Calculations on Sc3ZrO (Cm, no. 8) with r2SCAN yield a shear elastic modulus of 49 GPa and a Young's modulus E of 124 GPa.
With a learned potential, harmonic, on a structure that the potential relaxed and DFT didn't, we obtain for Cs2Ba2OTe2 (I4/mmm, no. 139) a minimum optical mode frequency at Γ from a machine-learning force field (MLFF, imaginary modes negative) of 44 cm⁻¹, a ML-potential frequency of the top Gamma-point phonon excluding the LO shift of 189 cm⁻¹, a minimum phonon frequency over cell-doubling q-points with a machine-learned interatomic potential (negative values denote imaginary frequencies) of 12 cm⁻¹, a most negative phonon frequency (MLIP, 0 if no imaginary modes) of 0 cm⁻¹, an upper limit of the phonon spectrum predicted by an ML potential of 328 cm⁻¹ and an average phonon frequency from a machine-learning interatomic potential of 94 cm⁻¹.
With HSEsol, we obtain for Cs2AgNbSe4 (Fddd, no. 70) a computed energy gap of 2.2 eV.
Calculations on La4Ti2ReO12 (R-3, no. 148) with HSE06 yield a magnetic moment of 0.0 μB/atom.
Calculations on ZnSnP2 (P-4m2, no. 115) with HSE06 yield a computed E_g^dir of 1.35 eV and a computed SOC-corrected band gap of 1.27 eV. In experiments on ZnSnP2 (I-42d), the band gap is 1.45 eV (298 K) and the band gap is 1.62 eV.
With r²SCAN+rVV10, we obtain for the (001) facet of beta-TeO2 a surface energy of 0.2 J/m².
With r2SCAN, we obtain for the (001) surface of K2Se2O7 (C2) an ionization potential of 6.7 eV.
Calculations on MgSe (P4222, no. 93) with r²SCAN, harmonic yield a min. optical phonon freq. at Γ (DFT-r2SCAN, neg. if imag.) of 39 cm⁻¹, a r2SCAN wavenumber of the highest optical mode at Γ excluding the non-analytical term of 405 cm⁻¹, a r2SCAN minimum phonon frequency ω_min over cell-doubling modes (< 0 if imaginary) of -32 cm⁻¹, a frequency of the most unstable phonon mode from r2SCAN (negative, or 0 if all modes are stable) of -32 cm⁻¹ and a r²SCAN maximum phonon frequency ω_max of 405 cm⁻¹.